Computed values

Calculations on SrCa2MoN4 (space group Pmn21) with DFT-r2SCAN yield a strong-absorption onset (α = 10 μm⁻¹) of 3.384 eV, a reflectance (589 nm) of 19.05 %, a refractive index at 589 nm of 2.549, an optical extinction coefficient at a wavelength of 589 nm of 0.000, a refractive index at 193 nm of 2.294 and an optical extinction coefficient at a wavelength of 193 nm of 1.713.
With r2SCAN-L, we obtain for CrMoAs2 (space group Pmc21) a computed bandgap of 0.00 eV.
With HISS+SOC, we obtain for Pt2AgAuGa4 (space group Pm) (under biaxial strain of -1% in the (010) plane) a computed bandgap of 0.00 eV.
Calculations on NaClF (space group I4/mmm) (under biaxial strain of +1.6% in the (110) plane) with DFT-HSE06 yield a strain component in the direction normal to (110) of -1.087 %.